r²SCAN predicts that interstitial H at the coincidence interface of tetragonal MoSi2(110) with Ti-terminated TiN(111) (one solute atom per 0.71 nm², matched at 4:9 surface cells, rotated by 0.1°, TiN strained by 0.9% and 0.6%) (remark: not checked against measurements; an idealized interface, with no sites tried inside the TiN; the conductor would break within itself first) has a free-surface segregation energy from an interstitial site in bulk MoSi2 (negative if bound) (solute on the TiN fracture surface) of -2.62 eV.